Task: estimate the LAK on r²SCAN geometries result for an O atom (bonded to 1 In and 3 Ga at 1.85 to 2.19 Å) in amorphous InGaZnO4 (cooled at 3 K/ps) (defect-free, quenched sample 7) (remark: such values missed their lab check; a learned potential made the glass).
Answer: ¹⁷O NMR quadrupolar coupling parameter C_Q -2.66 MHz

Q: What does HSE06 on r²SCAN geometries give for an O atom (neighbours Zn at 2.02 Å (which has 4 O), In at 2.06 Å (4 O), In at 2.22 Å (6 O), Zn at 2.22 Å (5 O); 2.63 Å from the defect) at an O vacancy holding two H (charge 0; as two H on metals; the missing O was bonded to 1 In and 3 Zn; nearest metals Zn at 1.9 Å, Zn at 2.1 Å, In at 2.1 Å, Zn at 2.8 Å and Zn at 3.3 Å) in amorphous 3:1:1 indium-gallium-zinc oxide (remark: such values missed their lab check; a learned potential made the glass)?
A: The ¹⁷O NMR quadrupolar coupling parameter C_Q is 5.38 MHz and the quadrupolar asymmetry is 0.33.